Computed values

| compound | space group | system | method | remark | result |
|---|---|---|---|---|---|
| amorphous Si:H at 10 at.% H concentration (cell composition H₁₂Si₁₀₈) | - | one NH3 molecule, one amorphous cell, at the diffusion path's bottleneck, nearest atom 1.01 Å from its center in the gas-free matrix, minimum penetrant–matrix distance N–Si 1.89 Å | r2SCAN+rVV10 | not checked against measurements; a learned potential made the glass; bonds of the glass change; for the intact gas, which may also react with the glass; the gas only turns or shifts at the saddle; the barrier is only a lower bound for its path; a lower path may be missing; the top is approximate, as no saddle converged | permeation energy barrier ΔE_perm (top of the easiest pathway through the glass, with the free gas as zero) 4.15 eV; migration energy E_m (deepest site to the peak of the lowest-barrier path across the glass) 5.31 eV; ZPE correction to the activation energy of permeation 0.09 eV |
| bare (111)-oriented iridium surface | - | surface Ir atom (bonded to 9 Ir, and to C of the adsorbate; 0.1 Å above the adsorbate-free surface's top heavy atom; one of 2 alike) beside reacted GaMe3 (split into CH3Ga (on Ir) and 2 × CH3 (on Ir)), surface coverage 0.98 nm⁻² | r2SCAN+rVV10 | other products may be lower | shortest Ir-Ir bond distance 2.70 angstrom; maximum Ir–Ir bond length 2.78 angstrom; bond length between surface Ir and adsorbate C 2.11 angstrom |
| reaction Zr(N(CH3)2)2* → Zr(N(CH3)2)* + N(CH3)2* on Si-terminated ZrSi2(021) (axes c < a < b) | - | - | RPBE//rev-vdW-DF2 | - | forward barrier E_a,fwd, referenced to the adsorbed reactant 0.71 eV |
| the reaction Ru(PF3)* → Ru* + PF3* on Ru(0001) precovered with 9.8 O per nm² | - | 1.02 nm² cell | RPBE//rev-vdW-DF2 | this method puts whole depositions too far uphill; the layer rearranges into a higher form than its reference, and a lower one may exist | reaction energy at infinite separation of the adsorbed species 0.43 eV |
| T-phase (P42/nmc) Hf₀.₅Zr₀.₅O₂ (112) film with 8 layers of metal ions and vacuum on both sides | - | Miller indices referred to a 3.6 × 3.6 × 5.2 Å cell, alternating Hf and Zr planes, 1 O each replaced by 2 Cl per surface per 37 Å² cell | LDA on r2SCAN+rVV10 geometries | not checked against measurements | polymorph energy of the bulk from which the slab was cut, measured from the monoclinic (P21/c) bulk 84.7 meV per cation |
| isolated Au atom on defective free-standing ML 1T-SnS₂ (one V_S, upper S sublayer) | - | at the top of the penetration barrier | r2SCAN+rVV10 | - | signed height from the midplane of the layer, positive above 0.37 angstrom; atoms-in-molecules (AIM) charge on Au -0.45 e; Hirshfeld magnetic moment of Au 0.15 μB; total magnetisation 1 μB; shortest Au-Sn distance 2.50 angstrom; E_def(sheet) 1.48 eV |
| gas-phase dissociation SiF2(NHtBu)⁺ → SiF(NHtBu) + F⁺ | - | - | ωB97M-V//ωB97X-D3(BJ) | not checked against measurements | energy of dissociation at 0 K 14.88 eV |
| α-cristobalite SiO2(101) with 4.9 single silanols per nm² | - | loss peak (mostly the O-H stretch of OH bonded to Hf; the lower in wavenumber of 2 such) in the infrared difference spectrum (after less before, reacting groups only, field normal to the surface, 20 cm-1 line width) of the step Hf-O-H* + SiCl4 → Hf-O-SiCl3* + HCl (earlier: HfCl4 binds at O-H and loses Cl as HCl, then H2O replaces the grafted group's Cl with OH, releasing HCl (three times)), 1.6 nm² cell | r2SCAN+rVV10 | not checked against measurements; the product may have lower forms | loss of infrared intensity per cell, expressed as that of a single line of equal height 7.3 km/mol |
| aqueous conversion of [Y(HO2)2(H2O)5]⁺ (capped square antiprismatic, singlet, ligand bound by 2 O and 2 OH, protonated at coordinated O ×2) to [Y(HO2)2(H2O)4]⁺ (dodecahedral, singlet, ligand bound by 2 O and 2 OH, protonated at coordinated O ×2) | - | balanced by liquid water; ligand, in any protonation state: peroxide | ωB97M-V/SMD//B3LYP-D4 with 12 explicit outer waters and a learned potential's vibrations | not checked against measurements; unsure by about 10 kJ/mol | standard Gibbs free energy change at 25 °C 11.0 kJ mol⁻¹ |
| CH₃NH₂* → CH₃NH* + H* on Co(0001) | - | - | rev-vdW-DF2 | this method missed its lab check | forward barrier E_a,fwd, referenced to the adsorbed reactant 1.12 eV; E_a,app (from the gas-phase reactant) 0.05 eV |
| hydroxylated α-Al2O3(0001), with 15.3 bridging OH per nm² | - | surface O atom (bonded to 2 Al, and to Ti of the adsorbate; accepting an H bond from O; level with the adsorbate-free surface's top heavy atom) beside the adsorbed product of the step O-H* + O-TiCl3* → (O)2TiCl2* + HCl (earlier: TiCl4 binds at O-H and loses Cl as HCl), coverage 0.73 per nm² | r2SCAN+rVV10 | the product may have lower forms | smallest bonded O–Al distance 1.85 angstrom; longest O–Al bond length 1.99 angstrom; bond length between surface O and adsorbate Ti 1.81 angstrom; H···A distance as acceptor A in O–H···A 2.25 angstrom |
| gaseous SiMe(SMe) | - | name: (methanethiolato)(methyl)silicon | ωB97M-V//ωB97X-D3(BJ) | not checked against measurements | adiabatic IP 7.98 eV |
| single Cl-for-O substitution in an amorphous InGaZnO₄ model obtained by cooling at 270 K ps⁻¹ | - | O site with Ga–O = 1.84 Å, Zn–O = 2.05, 2.18 Å and In–O = 2.14 Å before defect formation | HISS | a learned potential made the glass; not checked against measurements; one site in one model | O-vacancy filling reaction energy vs. ½Cl₂ (q_empty = 0, q_filled = +1, E_F at CBM, favorable below zero) -1.33 eV; O-vacancy filling reaction energy vs. ½Cl₂ (q_empty = +2, q_filled = +1, E_F at CBM, favorable below zero) -3.05 eV |
| surface reaction CH₃N_ads → CH₃_ads + N_ads on CoSi₂(110), Co/Si termination | - | - | rev-vdW-DF2 | not checked against measurements | reaction energy at infinite separation of the adsorbed species 0.57 eV |
| anatase TiO₂ | I4₁/amd | interstitial Mn (Mnᵢ) diffusion, path: the lowest for long-range travel, charge +3 | r2SCAN meta-GGA | the supercell may bias an open shell's anisotropy; not checked against measurements | lowest principal component of the activation elastic dipole tensor, transition state minus the orientation average of the ground state (positive if the crystal expands) -6.3 eV; ΔP_2 (ΔP_1 ≤ ΔP_2 ≤ ΔP_3), principal values of the saddle-point elastic dipole minus the orientation-averaged ground-state dipole, positive = expansive 3.1 eV; maximum eigenvalue of the elastic dipole difference P_saddle − ⟨P_gs⟩, with ⟨ ⟩ the average over orientations (positive = expansive) 5.5 eV |
| electron-impact ion-pair formation from gas-phase Sn(SH)₄ yielding Sn(SH)₃⁺ and SH⁻ | - | - | PBE0-D3(BJ)//ωB97X-D3(BJ) | not checked against measurements | thermochemical threshold at 0 K 7.85 eV |